Relaxed structures from a DFT study of these cases:
- an O vacancy with added NH near the interface of nitrided SiO2 on the polar faces of 4H-SiC
- an O vacancy near the interface of nitrided SiO2 on the polar faces of 4H-SiC

They can include metastable forms and reference structures, such as a clean host or a free molecule. Learned potentials proposed many of the starting structures, and made any amorphous part.

A periodic cell (C83H4N14O61Si122, charge +3, net moment 1 μB), relaxed in HSE06:
284
Lattice="11.0972 0 0 -0.4268 11.089 0 -0.4669 -0.38 26.8402" pbc="T T T"
C 7.999 0.706 0.556
C 3.278 7.244 0.649
C 2.037 2.064 0.732
C 0.239 7.917 0.66
C 10.135 2.943 0.817
C 6.319 6.516 0.753
C 1.215 5.046 0.885
N 8.394 8.791 0.914
N 5.413 9.581 0.894
N 10.556 10.975 0.923
N 5.016 1.385 0.951
N 7.1 3.616 0.995
N 4.196 4.277 1
N 9.246 5.831 1.032
N 2.464 10.266 0.966
Si 9.733 1.143 1.323
Si 5.048 7.898 1.323
Si 10.06 9.307 1.313
Si 7.123 10.027 1.267
Si 1.582 0.344 1.378
Si 6.693 1.909 1.364
Si 3.763 2.584 1.384
Si 0.767 3.323 1.445
Si 8.78 4.136 1.449
Si 2.942 5.479 1.45
Si 8.058 7.09 1.427
Si 2.002 8.605 1.361
Si 4.153 10.782 1.388
Si 5.841 4.771 1.459
Si -0.156 6.232 1.483
C 9.692 1.139 3.229
C 4.989 7.78 3.211
C 2.007 8.499 3.234
C 10.139 9.239 3.223
C 7.137 10.036 3.196
C 1.586 0.387 3.268
C 6.717 1.865 3.259
C 3.716 2.597 3.28
C 0.751 3.337 3.314
C 8.838 4.093 3.317
C 5.859 4.835 3.322
C 2.885 5.567 3.311
C -0.114 6.291 3.332
C 7.979 7.061 3.296
C 4.148 10.745 3.27
Si 6.284 0.151 3.887
Si 3.292 0.88 3.909
Si 0.304 1.611 3.901
Si 8.414 2.359 3.901
Si 5.428 3.093 3.912
Si 2.456 3.83 3.931
Si 10.552 4.562 3.937
Si 7.562 5.329 3.934
Si 4.583 6.064 3.917
Si 1.595 6.787 3.917
Si 9.697 7.54 3.915
Si 6.708 8.31 3.868
Si 3.719 9.025 3.881
Si 0.729 9.755 3.885
Si 8.845 10.498 3.853
C 6.278 0.146 5.786
C 3.293 0.884 5.803
C 0.304 1.616 5.797
C 8.416 2.358 5.796
C 5.427 3.101 5.804
C 2.448 3.843 5.819
C 10.555 4.575 5.82
C 7.563 5.327 5.816
C 4.577 6.071 5.806
C 1.591 6.802 5.808
C 9.694 7.541 5.802
C 6.696 8.289 5.77
C 3.714 9.015 5.78
C 0.734 9.75 5.784
C 8.841 10.49 5.762
Si 1.589 0.388 6.411
Si 9.694 1.123 6.403
Si 6.706 1.869 6.408
Si 3.723 2.607 6.427
Si 0.739 3.342 6.42
Si 8.84 4.086 6.414
Si 5.853 4.831 6.416
Si 2.872 5.572 6.425
Si -0.119 6.308 6.417
Si 7.98 7.057 6.409
Si 4.996 7.793 6.411
Si 2.013 8.527 6.419
Si 10.12 9.266 6.403
Si 7.13 10.006 6.396
Si 4.145 10.741 6.412
C 1.59 0.392 8.306
C 9.695 1.124 8.296
C 6.701 1.875 8.297
C 3.718 2.611 8.326
C 0.739 3.346 8.316
C 8.839 4.091 8.302
C 5.848 4.834 8.306
C 2.866 5.572 8.321
C -0.121 6.311 8.308
C 7.98 7.058 8.302
C 4.992 7.79 8.302
C 2.01 8.533 8.319
C 10.122 9.271 8.295
C 7.125 10.003 8.288
C 4.139 10.74 8.314
Si -0.11 -0.101 8.922
Si 7.976 0.638 8.905
Si 5.001 1.375 8.929
Si 2.012 2.106 8.937
Si 10.12 2.854 8.898
Si 7.127 3.601 8.913
Si 4.149 4.34 8.935
Si 1.156 5.079 8.923
Si 9.264 5.823 8.911
Si 6.271 6.561 8.925
Si 3.289 7.301 8.936
Si 0.298 8.04 8.927
Si 8.412 8.786 8.917
Si 5.418 9.507 8.931
Si 2.431 10.256 8.957
C -0.1 -0.096 10.817
C 7.969 0.642 10.788
C 5.003 1.374 10.834
C 10.118 2.854 10.795
C 7.128 3.61 10.81
C 4.151 4.345 10.847
C 1.152 5.08 10.842
C 9.265 5.826 10.813
C 6.269 6.563 10.823
C 3.279 7.303 10.845
C 0.288 8.045 10.833
C 8.411 8.797 10.811
C 5.404 9.498 10.833
C 2.014 2.108 10.867
C 2.421 10.259 10.879
Si 9.686 1.111 11.37
Si 6.715 1.886 11.428
Si 3.739 2.607 11.423
Si 0.718 3.339 11.38
Si 8.838 4.091 11.373
Si 2.868 5.586 11.429
Si -0.133 6.332 11.423
Si 7.978 7.075 11.409
Si 10.113 9.292 11.447
Si 7.107 10.012 11.423
Si 1.57 0.392 11.541
Si 5.869 4.846 11.455
Si 4.988 7.773 11.479
Si 1.986 8.523 11.474
Si 4.142 10.738 11.465
C 9.67 1.106 13.194
C 6.713 1.91 13.31
C 8.855 4.082 13.293
C 7.981 7.085 13.273
C 10.108 9.322 13.35
C 7.085 10.014 13.303
C 3.751 2.616 13.359
C 0.717 3.35 13.395
C 5.904 4.857 13.368
C 2.864 5.568 13.386
C -0.142 6.349 13.391
C 4.964 7.747 13.404
C 1.969 8.499 13.356
C 4.139 10.741 13.358
C 1.56 0.42 13.554
Si 2.457 3.833 13.617
Si 10.532 4.623 13.666
Si 6.278 0.186 13.944
Si 8.452 2.332 13.886
Si 7.631 5.374 13.893
Si 9.633 7.638 13.937
Si 3.683 9.008 13.927
Si 8.772 10.516 13.895
Si 3.333 0.891 14.037
Si 0.136 1.628 14.042
Si 5.49 3.158 13.999
Si 6.685 8.29 13.956
Si 4.594 6.005 14.056
Si 1.574 6.775 14.065
Si 0.704 9.726 14.078
H 6.709 8.281 15.434
O 7.974 5.431 15.489
O 3.472 8.974 15.542
O 8.574 10.584 15.538
O 3.716 1.027 15.63
N 8.842 2.092 15.558
N 9.494 7.751 15.643
N 6.403 0.482 15.667
C 10.333 2.06 15.743
N 5.446 3.14 15.739
O 4.552 5.674 15.675
N 1.665 6.786 15.818
N 0.716 9.394 15.807
H 10.662 3.048 16.078
Si 8.048 0.687 16.195
Si 5.148 1.505 16.301
Si 2.13 8.439 16.281
Si 9.041 6.262 16.381
O 10.458 5.372 16.476
H 10.613 1.381 16.551
Si 5.044 4.514 16.742
Si 10.456 8.742 16.695
Si 0.645 6.215 17.131
O 6.154 5.197 17.694
O -0.005 7.599 17.667
O 8.003 0.752 17.77
O 3.948 3.915 17.812
O 8.354 6.613 17.759
O 2.559 8.4 17.799
O 9.786 9.642 17.848
O 4.994 1.546 17.905
Si 6.964 6.319 18.53
O 1.149 5.604 18.558
O 6.119 7.69 18.657
O 0.358 0.573 18.795
Si 4.039 2.577 18.756
O 2.575 1.927 18.925
Si 10.064 10.425 19.238
Si 7.683 0.34 19.294
O 6.076 10.317 19.337
Si 2.516 8.804 19.351
O 2.157 10.375 19.411
Si 1.786 0.689 19.565
Si 5.608 8.802 19.725
O 9.067 -0.271 19.819
O 7.477 5.779 19.947
O 4.015 8.671 19.91
Si 0.708 6.327 20.005
O 1.467 7.778 20.049
O 7.466 1.708 20.115
O 10.176 6.173 20.119
O 4.636 2.802 20.224
O -0.314 9.774 20.567
Si 8.843 5.482 20.768
O 8.965 3.859 20.866
O 6.252 8.422 21.146
O 1.449 0.846 21.152
Si 7.953 2.676 21.333
O 1.23 5.622 21.373
Si 5.155 2.6 21.742
Si 0.246 10.664 21.83
O 6.581 3.353 21.882
O 5.443 1.056 22.157
O 8.607 6.1 22.234
O 7.625 10.398 22.172
O 8.671 1.809 22.497
Si 6.628 9.185 22.502
O 10.555 0.03 22.762
O 4.035 3.117 22.769
O 1.297 9.914 22.81
Si 9.001 0.307 23.001
Si 1.327 5.75 22.975
O 5.333 9.791 23.246
O 2.364 6.902 23.44
Si 5.307 0.219 23.533
O 1.874 4.355 23.536
Si 7.768 6.597 23.497
O 7.351 8.138 23.452
O 6.444 5.685 23.709
O -0.049 6.099 23.742
O 3.757 0.198 23.912
Si 3.221 3.647 24.041
Si 2.052 10.361 24.173
O 8.662 0.012 24.576
O 4.595 7.302 24.709
O 6.172 0.848 24.774
O 4.217 4.678 24.801
Si 5.317 5.85 24.832
O 8.688 6.556 24.814
Si 3.009 7.534 24.755
O 2.547 9.039 24.955
O 1.529 0.135 25.146
O 2.672 2.537 25.084
Si 10.162 6.036 25.083
O -0.03 2.173 25.232
O 8.29 2.366 25.365
Si 7.629 0.861 25.501
O 10 4.476 25.5
Si 1.446 1.659 25.686
Si 9.751 2.91 25.832
O 2.572 6.701 26.147
O -0.239 7.15 26.133
O 6.115 5.897 26.24
H 0.79 4.659 26.636

A periodic cell (C83H3N13O62Si122), relaxed in r2SCAN:
283
Lattice="11.0972 0 0 -0.4268 11.089 0 -0.4669 -0.38 26.8402" pbc="T T T"
C 7.985 0.696 0.545
C 2.025 2.053 0.716
C 3.283 7.283 0.698
C 0.205 7.941 0.691
C 10.128 2.933 0.8
C 6.339 6.509 0.758
N 5.002 1.372 0.928
C 1.212 5.052 0.869
N 8.373 8.779 0.892
N 5.403 9.56 0.87
N 2.446 10.243 0.946
N 10.541 10.964 0.903
N 7.093 3.602 0.976
N 4.191 4.279 0.978
N 9.248 5.817 1.011
Si 9.727 1.129 1.311
Si 5.025 7.846 1.282
Si 1.99 8.544 1.336
Si 10.044 9.282 1.302
Si 7.102 10.001 1.256
Si 1.574 0.319 1.364
Si 6.679 1.897 1.353
Si 3.754 2.583 1.366
Si 0.761 3.326 1.43
Si 8.775 4.129 1.435
Si 5.84 4.771 1.441
Si 2.941 5.509 1.431
Si 8.047 7.069 1.408
Si 4.136 10.752 1.364
Si -0.161 6.243 1.471
C 9.681 1.128 3.218
C 6.707 1.85 3.246
C 4.99 7.766 3.2
C 1.988 8.491 3.235
C 10.123 9.233 3.218
C 7.127 10.022 3.187
C 1.574 0.373 3.255
C 3.708 2.585 3.263
C 0.743 3.327 3.299
C 8.83 4.081 3.304
C 5.853 4.822 3.308
C 2.878 5.557 3.299
C -0.122 6.28 3.323
C 7.979 7.049 3.283
C 4.138 10.727 3.251
Si 6.273 0.133 3.877
Si 3.283 0.864 3.896
Si 0.297 1.599 3.892
Si 8.405 2.346 3.893
Si 5.42 3.082 3.902
Si 2.449 3.822 3.92
Si 10.545 4.554 3.93
Si 7.556 5.32 3.926
Si 4.578 6.056 3.909
Si 1.588 6.78 3.914
Si 9.689 7.531 3.912
Si 6.697 8.29 3.859
Si 3.707 8.999 3.864
Si 0.719 9.735 3.88
Si 8.835 10.482 3.85
C 6.271 0.129 5.777
C 3.286 0.868 5.791
C 0.298 1.603 5.788
C 8.41 2.344 5.787
C 5.423 3.085 5.792
C 2.442 3.828 5.807
C 10.548 4.561 5.812
C 7.557 5.314 5.809
C 4.572 6.055 5.798
C 1.584 6.785 5.805
C 9.69 7.528 5.801
C 6.692 8.274 5.766
C 3.707 8.997 5.771
C 0.725 9.736 5.781
C 8.835 10.477 5.76
Si 1.58 0.371 6.411
Si 9.688 1.109 6.404
Si 6.701 1.851 6.407
Si 3.717 2.592 6.423
Si 0.733 3.329 6.424
Si 8.834 4.073 6.417
Si 5.846 4.817 6.417
Si 2.866 5.556 6.428
Si -0.126 6.293 6.424
Si 7.977 7.042 6.416
Si 4.991 7.777 6.412
Si 2.004 8.509 6.423
Si 10.116 9.252 6.413
Si 7.125 9.99 6.399
Si 4.136 10.721 6.408
C 1.583 0.373 8.3
C 9.691 1.108 8.291
C 6.699 1.854 8.29
C 3.717 2.595 8.309
C 0.734 3.332 8.31
C 8.832 4.076 8.297
C 5.843 4.817 8.301
C 2.862 5.555 8.315
C -0.128 6.294 8.309
C 7.979 7.04 8.307
C 4.989 7.772 8.302
C 2.001 8.51 8.321
C 10.118 9.253 8.306
C 7.123 9.987 8.291
C 4.133 10.719 8.303
Si -0.117 -0.114 8.937
Si 7.978 0.623 8.918
Si 4.994 1.356 8.928
Si 2.014 2.09 8.939
Si 10.113 2.839 8.911
Si 7.121 3.583 8.919
Si 4.142 4.323 8.948
Si 1.154 5.067 8.943
Si 9.264 5.802 8.934
Si 6.269 6.542 8.935
Si 8.409 8.768 8.933
Si 5.416 9.49 8.937
Si 3.284 7.279 8.951
Si 0.29 8.014 8.955
Si 2.425 10.233 8.957
C -0.111 -0.108 10.838
C 7.974 0.625 10.803
C 4.993 1.352 10.813
C 2.018 2.087 10.832
C 10.111 2.839 10.787
C 7.121 3.586 10.801
C 4.147 4.327 10.848
C 1.154 5.068 10.836
C 9.264 5.802 10.83
C 6.272 6.544 10.831
C 3.278 7.277 10.849
C 8.411 8.778 10.828
C 5.409 9.482 10.836
C 0.277 8.008 10.866
C 2.417 10.228 10.872
Si 9.687 1.118 11.409
Si 6.696 1.863 11.425
Si 0.727 3.327 11.395
Si 8.831 4.066 11.408
Si 7.983 7.05 11.433
Si 7.112 9.996 11.443
Si 1.581 0.384 11.522
Si 3.729 2.591 11.455
Si 5.862 4.819 11.464
Si 2.861 5.555 11.489
Si -0.134 6.274 11.505
Si 4.985 7.754 11.484
Si 1.983 8.49 11.49
Si 10.115 9.273 11.477
Si 4.137 10.722 11.46
C 0.86 3.351 13.218
C 9.681 1.125 13.271
C 6.707 1.872 13.292
C 3.776 2.587 13.321
C 8.832 4.057 13.284
C 7.993 7.067 13.298
C 7.099 10.005 13.33
C 5.905 4.836 13.377
C 2.881 5.559 13.384
C 4.981 7.74 13.404
C 1.965 8.47 13.375
C 10.11 9.309 13.388
C 4.13 10.71 13.351
C 1.584 0.395 13.524
C -0.149 6.258 13.464
Si 6.253 0.16 13.94
Si 0.243 1.687 13.92
Si 8.417 2.353 13.907
Si 10.541 4.449 13.911
Si 7.639 5.343 13.905
Si 3.683 8.981 13.93
Si 8.784 10.532 13.93
Si 3.342 0.901 14.008
Si 5.469 3.118 13.975
Si 2.504 3.811 13.968
Si 4.583 5.996 14.044
Si 9.664 7.594 13.967
Si 6.697 8.273 13.967
Si 1.578 6.711 14.087
Si 0.721 9.717 14.084
C 0.245 3.193 14.924
H 2.707 3.832 15.423
H 6.711 8.268 15.449
O 8.391 2.189 15.544
O 7.975 5.441 15.516
O 3.65 0.989 15.629
O 3.491 8.931 15.554
O 8.559 10.741 15.566
N 6.306 0.41 15.683
N 5.415 3.111 15.738
O 4.611 5.716 15.684
N 9.5 7.776 15.678
N 0.744 9.406 15.828
N 1.646 6.773 15.864
Si 7.929 0.758 16.183
Si 5.073 1.48 16.288
Si 2.143 8.415 16.3
Si 8.992 6.311 16.432
Si 5.025 4.503 16.714
O 10.36 5.434 16.698
Si -0.614 8.759 16.711
Si 0.621 6.226 17.179
O 6.139 5.165 17.707
O 0.042 7.661 17.724
O 7.927 0.869 17.763
O 3.936 3.938 17.822
O 8.228 6.762 17.752
O 2.608 8.401 17.825
O 9.771 9.678 17.836
O 4.926 1.528 17.905
Si 6.878 6.343 18.523
O 1.166 5.64 18.613
Si 4.007 2.597 18.744
O 5.96 7.671 18.684
O 0.286 0.648 18.827
O 2.53 1.983 18.958
Si 10.016 10.469 19.221
Si 7.626 0.384 19.267
O 6.033 10.339 19.313
Si 2.475 8.846 19.358
O 2.075 10.412 19.358
Si 1.732 0.737 19.559
Si 5.542 8.835 19.735
O 9.005 -0.244 19.785
O 7.437 5.811 19.936
Si 0.686 6.369 20.024
O 3.953 8.775 19.998
O 7.412 1.731 20.131
O 10.143 6.213 20.115
O 1.436 7.83 20.092
O 4.628 2.813 20.214
O -0.376 9.805 20.562
Si 8.807 5.516 20.749
O 8.928 3.888 20.858
O 6.239 8.446 21.134
O 1.433 0.856 21.164
Si 7.919 2.705 21.335
O 1.191 5.648 21.392
Si 5.127 2.615 21.735
Si 0.216 10.673 21.825
O 6.549 3.381 21.901
O 5.436 1.071 22.145
O 8.574 6.127 22.219
O 7.606 10.418 22.158
O 8.649 1.832 22.494
Si 6.611 9.201 22.497
O 10.533 0.052 22.769
O 3.986 3.116 22.75
O 1.264 9.901 22.795
Si 8.976 0.326 22.997
Si 1.293 5.776 22.995
O 5.312 9.805 23.239
O 2.349 6.915 23.444
O 7.335 8.155 23.449
Si 5.281 0.233 23.523
O 1.831 4.367 23.547
Si 7.728 6.602 23.49
O 6.395 5.698 23.666
O -0.097 6.122 23.734
O 3.721 0.22 23.864
Si 3.185 3.656 24.035
Si 2.038 10.353 24.153
O 8.627 0.009 24.566
O 4.589 7.312 24.701
O 6.141 0.861 24.768
O 4.198 4.674 24.782
Si 5.296 5.855 24.831
O 8.634 6.527 24.808
Si 2.991 7.518 24.79
O 2.573 9.054 24.929
O 1.507 0.126 25.123
O 2.648 2.528 25.067
Si 10.124 6.045 25.094
O -0.055 2.153 25.209
O 8.267 2.363 25.349
Si 7.601 0.859 25.507
O 9.981 4.463 25.463
Si 1.423 1.647 25.679
Si 9.733 2.905 25.821
O 2.521 6.698 26.121
O -0.293 7.139 26.122
O 6.131 5.853 26.209
H 0.789 4.678 26.619
